DFT results

Crystal & Symmetry & System & Functional & Remark & Energy of formation [eV] \\
\hline
As$_{3}$Ca$_{4}$In$_{4}$Sb & R3m, #160 & neutral vacancy on the arsenic sublattice (VAs), 24-site supercell, all Δμ = 0 relative to the elemental phases & PET-OMat-S (machine-learned potential) & - & 2.3 \\
Hf$_{2}$O$_{8}$TiZr & P2, #3 & neutral antisite zirconium on the hafnium sublattice (ZrHf) (site 2 of 2), 36-site supercell, all Δμ = 0 relative to the elemental phases & PET-OMat-S (machine-learned potential) & - & 0.4 \\
AgAl & R$\bar{3}$m, #166 & neutral vacancy on the aluminum sublattice (VAl), aluminum-rich, 32 atoms/cell & DFT-PBE & - & 0.6 \\
BiSb$_{3}$Se$_{3}$Te$_{3}$ & - & neutral antisite selenium on the antimony sublattice (SeSb) (next to 3 Se) in a sheet, 20-site supercell, all Δμ = 0 relative to the elemental phases & DFT-PBE & doubtful: it includes the strain energy of another functional's geometry & 1.2 \\
CN$_{2}$Ta$_{6}$ & P312, #149 & neutral vacancy on the nitrogen sublattice (VN) (site 1 of 2), 27-site supercell, all Δμ = 0 relative to the elemental phases & DFT-PBE & doubtful: it includes the strain energy of another functional's geometry & 3.8 \\
Ge$_{4}$SiSn & C2, #5 & neutral lithium at an interstitial site (Li$_{\mathrm{i}}$), 24-site supercell, all Δμ = 0 relative to the elemental phases & DFT-r2SCAN & doubtful: it includes the strain energy of another functional's geometry & 0.3 \\
In3P2As & C222 & neutral P vacancy (site 1 of 3), 24-atom cell, from the pure elements & MACE-MPA-0 (machine-learned potential) & - & 1.9 \\
IrMo$_{6}$Pt & Pm$\bar{3}$, #200 & neutral vacancy on the molybdenum sublattice (VMo), 32-site supercell, all Δμ = 0 relative to the elemental phases & DFT-PBEsol & - & 2.4 \\
AlGa$_{3}$N$_{4}$ & P3m1, #156 & neutral antisite gallium on the aluminum sublattice (GaAl), 32-site supercell, all Δμ = 0 relative to the elemental phases & DFT-PBE & - & 1.8 \\
CNNbW & Pmm2, #25 & neutral vacancy on the tungsten sublattice (VW), 32-site supercell, all Δμ = 0 relative to the elemental phases & DFT-PBE & - & 3.7 \\
In$_{4}$S$_{2}$SeTe & P3m1, #156 & neutral antisite indium on the sulfur sublattice (InS) (site 1 of 2), 32-site supercell, all Δμ = 0 relative to the elemental phases & PBE+D3(BJ) & - & 2.7 \\
CdHgNaSc & P4mm, #99 & neutral antisite scandium on the cadmium sublattice (ScCd), 32-site supercell, all Δμ = 0 relative to the elemental phases & DFT-PBE & doubtful: it includes the strain energy of another functional's geometry & 0.8 \\
GeN$_{4}$Si$_{2}$ & I$\bar{4}$2d, #122 & neutral lithium at an interstitial site (Li$_{\mathrm{i}}$), 28-site supercell, all Δμ = 0 relative to the elemental phases & DFT-PBE & - & 3.3 \\
Ga$_{6}$NbTa & C2/m, #12 & neutral vacancy on the gallium sublattice (VGa) (next to 8 Ga, 2 Nb and 2 Ta), 24-site supercell, all Δμ = 0 relative to the elemental phases & DFT-PBE & - & 0.9 \\
molybdenum disulphide (MoS$_{2}$) & - & neutral vacancy on the molybdenum sublattice (VMo) in a sheet, sulfur-rich, 36 atoms/cell & DFT-PBE & - & 4.5 \\
TiNbSi4 & Amm2 & neutral Nb-on-Ti antisite, 30-atom cell, from the pure elements & PET-OMat-S (machine-learned potential) & - & 0.4 \\
orthorhombic PtSi & Pnma & neutral Pt vacancy, under -2% of biaxial strain in the (001) plane, 32-atom cell, Pt-rich & SevenNet-l3i5 (machine-learned potential) & - & 1.4 \\
Ba$_{2}$O$_{6}$SnTi & Fm$\bar{3}$m, #225 & neutral vacancy on the oxygen sublattice (VO), 30-site supercell, all Δμ = 0 relative to the elemental phases & MACE-MPA-0 (machine-learned potential) & - & 3.8 \\
L12 Pt3Zn & Pm-3m & neutral Zn-on-Pt antisite, 32-atom cell, Pt-rich & PET-MAD-S 1.6 (machine-learned potential) & - & 0.9 \\
CdSb$_{2}$Zr & P3m1, #156 & neutral vacancy on the zirconium sublattice (VZr), 36-site supercell, all Δμ = 0 relative to the elemental phases & DFT-PBE & - & 1.7 \\
AsCa$_{3}$Cl$_{3}$ & Pm$\bar{3}$m, #221 & neutral native chlorine interstitial (Cl$_{\mathrm{i}}$), 28-site supercell, all Δμ = 0 relative to the elemental phases & DFT-r2SCAN & - & -0.4 \\
MoS$_{8}$W$_{3}$ & Imm2, #44 & neutral vacancy on the tungsten sublattice (VW) (site 1 of 2), 24-site supercell, all Δμ = 0 relative to the elemental phases & vdW-DF-cx & doubtful: it includes the strain energy of another functional's geometry & 6.5 \\
PdPtS$_{2}$Se$_{2}$ & P$\bar{1}$, #2 & neutral vacancy on the sulfur sublattice (VS) (next to 2 Pt and 1 S), 24-site supercell, all Δμ = 0 relative to the elemental phases & TPSS & doubtful: it includes the strain energy of another functional's geometry & 2.6 \\
AsGa$_{4}$P$_{3}$ & P$\bar{4}$3m, #215 & neutral oxygen at an interstitial site (O$_{\mathrm{i}}$), 32-site supercell, all Δμ = 0 relative to the elemental phases & DFT-PBEsol & doubtful: it includes the strain energy of another functional's geometry & -1.3 \\
Ga$_{3}$In$_{5}$Ir$_{4}$ & P$\bar{4}$3m, #215 & neutral antisite gallium on the indium sublattice (GaIn) (site 3 of 3), 48-site supercell, all Δμ = 0 relative to the elemental phases & PET-OMAD-S (machine-learned potential) & - & -0.6 \\
WMoCuAl5 & P4/mmm & neutral Mo-on-Al antisite (next to 8 Al and 4 W), 32-atom cell, from the pure elements & DFT-PBE & - & 1.3 \\
MoNbSe$_{4}$ & Cm, #8 & neutral vacancy on the niobium sublattice (VNb), 36-site supercell, all Δμ = 0 relative to the elemental phases & MACE-MPA-0 (machine-learned potential) & doubtful: it includes the strain energy of another functional's geometry & 3.9 \\
Al$_{2}$GaInP$_{4}$ & P$\bar{4}$2m, #111 & neutral vacancy on the indium sublattice (VIn), 32-site supercell, all Δμ = 0 relative to the elemental phases & DFT-PBE & - & 4.2 \\
Ga$_{3}$InSSe$_{3}$ & P3m1, #156 & neutral antisite selenium on the sulfur sublattice (SeS), 32-site supercell, all Δμ = 0 relative to the elemental phases & PBE+D4 & doubtful: it includes the strain energy of another functional's geometry & 0.3 \\
PdSe2 & Pa-3 & neutral Pd vacancy, 24-atom cell, Pd-rich & DFT-r2SCAN & - & 0.7 \\
wulfenite (lead(II) molybdate) & - & neutral native molybdenum interstitial (Mo$_{\mathrm{i}}$), 24-site supercell, all Δμ = 0 relative to the elemental phases & revTPSS & doubtful: it includes the strain energy of another functional's geometry & 2.1 \\
Sn2Ge3Si3 & P1 & neutral Si vacancy (site 1 of 3), 32-atom cell, from the pure elements & DFT-PBE & - & 1.5 \\